Simulation summary

formula; space group; system; method; computed E_LUMO − E_HOMO [eV]
ordered In0.25Al0.75As; P-4m2; neutral indium on the arsenic site (site 2 of 5), supercell size: 32 atoms; DFT (LDA); 0.000